Computed values

At the r2SCAN level, LaBiCu2O2Te2 [P4mm] shows a nearest neighbours (Bi–O) of 2.35 Å, a nearest neighbours (La–O) of 2.40 Å and a nearest neighbours (Cu–Te) of 2.64 Å. According to r2SCAN+U, Sr2YMoO6 [P21/c] has an elastic constant (C46) of -1.5 GPa. At the r2SCAN level, SrPtP [P-6m2] (remark: metallic, and in good metals electrons carry most of the heat) shows an electronic thermal conductivity by Wiedemann Franz at 300 K of 26 W/(m K), a bulk over shear modulus of 2.28, a longitudinal sound speed of 4.33 km/s, a transverse sound speed of 2.28 km/s, a mean sound speed of 2.55 km/s, a Debye temperature of 271 K and a minimum lattice thermal conductivity of 0.63 W/(m K). According to r2SCAN, BaAgZnIn2 [Imm2] (remark: metallic, and in good metals electrons carry most of the heat) has a bulk over shear modulus of 2.42, a longitudinal sound speed of 3.25 km/s, a transverse sound speed of 1.68 km/s, a mean sound speed of 1.88 km/s, a Debye temperature of 188 K and a minimum lattice thermal conductivity of 0.42 W/(m K). At the r2SCAN level, CaZnGa2 [Cmcm] shows a width of hyperbolic range of 0.00 eV and a mean interband ε2 from 800 to 2500 nm of 32. According to r2SCAN, HfRhGe [Pnma] has a mean Bader basin volume (Hf) of 13.8 Å³, a mean Bader basin volume (Rh) of 18.5 Å³ and a mean Bader basin volume (Ge) of 16.7 Å³. At the r2SCAN+U level, CoAlF5 [C2/m] shows a mean spins with what they induce (Co) of 3 μB. According to r2SCAN, Y4Ir3Cu [P4/mmm] has a reflectance (450 nm) of 38 %, a reflectance (550 nm) of 41 %, a reflectance (633 nm) of 54 % and a reflectance (650 nm) of 57 %. At the HSE06 level, Fr2NiO2 [I4/mmm] shows a theoretical least direct gap of 4.25 eV and a theoretical band gap with spin-orbit coupling of 4.11 eV. At the r2SCAN+rVV10 level, La7MnBr12 [P-1] shows a theoretical band gap of 0.00 eV. At the r2SCAN level, LiCaP3O9 [P-1] shows an elastic constant (C44) of 28.5 GPa, an elastic constant (C55) of 28.7 GPa, an elastic constant (C66) of 34.8 GPa, an elastic constant (C14) of 7.0 GPa, an elastic constant (C15) of 1.3 GPa and an elastic constant (C16) of -12.4 GPa. At the HSE06 level, C17H13NO [P-1] shows a theoretical least direct gap of 2.93 eV and a theoretical band gap with spin-orbit coupling of 2.92 eV. At the r2SCAN level, CaLaMg6 [Amm2] shows an elastic constant (C11) of 74.3 GPa, an elastic constant (C12) of 24.1 GPa, an elastic constant (C13) of 12.9 GPa, an elastic constant (C22) of 39.7 GPa, an elastic constant (C23) of 30.3 GPa and an elastic constant (C33) of 53.8 GPa. At the r2SCAN level, ScPd2Zn2 [C2/m] shows a colour CIELAB (L*) of 79, a colour CIELAB (a*) of 0.00, a colour CIELAB (b*) of 12 and a colour CIELAB (C*) of 12. At the r2SCAN level, Ni2Pd6Ag [P-6m2] shows a resistivity times mean free path along worst axis of 59.9 ×10⁻¹⁶ Ω m². According to r2SCAN+rVV10, PdSe8Cl2 [Pbca] has a nearest neighbours (Se–Se) of 2.31 Å and a nearest neighbours (Pd–Cl) of 2.32 Å. At the r2SCAN shifted to the HSE06 gap level, Dy2O2S [P-3m1] shows a refractive index at long wavelengths of 2.16, an electronic permittivity of 4.67, a refractive index at 589 nm of 2.22, a birefringence at long wavelengths of 0.002, a birefringence at 589 nm of 0.000 and a Abbe number of 30. According to r2SCAN+rVV10 shifted to the HSE06 gap, Na(H2SO4)3(HSO4) [P1] has an onset of direct absorption at 1 per μm of 9.21 eV, a theoretical onset above band gap of 1.25 eV, an onset of direct absorption at 10 per μm of 10.00 eV, a direct absorption at 589 nm of 0.00 per μm and an efficiency of an ideal solar cell 0.5 μm thick by direct absorption of 0.0 %. At the r2SCAN+U+rVV10 level, PuVCl5 [P21/m] shows a mean Bader charge (Pu) of 2.03 e, a mean Bader charge (V) of 1.45 e and a mean Bader charge (Cl) of -0.69 e. According to r2SCAN, Ba2Pt4Ga3Sn [P-4m2] has a states at Fermi level with spin-orbit coupling of 0.53 per eV per atom. According to r2SCAN, LiSrMgAu2 [I-4m2] has an absorption of a small sphere in water (400 to 700 nm) of 38 μm²/μm³ and an absorption of a small sphere in water (700 to 1350 nm) of 5.6 μm²/μm³. At the r2SCAN level, SrCu2Al [R3m] shows a unscreened plasma energy of free electrons of 5.25 eV, a least unscreened plasma energy over polarisations of 2.50 eV, a lowest plasmon of 3.27 eV, a width of clear window above plasmon of 0.00 eV, a plasmonic quality −ε1/ε2 at 633 nm of 0.83 and a sunlight absorbed by an opaque piece of 34 %. At the r2SCAN level, HfCrGa5 [P4/mmm] shows a formation energy of -0.23 eV per atom. At the r2SCAN level, Hg2SnF8 [C2/m] shows a distance to the next valence band of 0.19 eV.